First-principles data

When Ag3Zn2Al2 (space group P-1) is calculated with r²SCAN, the field gradient Vzz (Zn) is -1.74 ×10²¹ V/m², the field gradient's asymmetry (Zn) is 0.91, the quadrupole coupling size (Zn) is 5.12 MHz, the highest NQR line (Zn) is 1.38 MHz, the field gradient Vzz (Al) is -1.42 ×10²¹ V/m² and the field gradient's asymmetry (Al) is 0.55.

When Sc3Rh4P4 (space group Immm) is calculated with r²SCAN (remark: metallic, and in good metals electrons carry most of the heat), the bulk over shear modulus is 2.05, the longitudinal sound speed is 6.61 km/s, the transverse sound speed is 3.59 km/s, the mean sound speed is 4.01 km/s, the Debye temperature is 485 K and the minimum lattice thermal conductivity is 1.3 W/(m K).